Computed values

Ni6SiS2 (#107) by DFT (r2SCAN) -> mean Bader charge (Ni) 0.13 e, mean Bader charge (Si) 0.47 e, mean Bader charge (S) -0.64 e
FrAs2S4 (P-1) by r2SCAN+rVV10 -> mean Bader charge (Fr) 0.83 e, mean Bader charge (As) 0.88 e, mean Bader charge (S) -0.65 e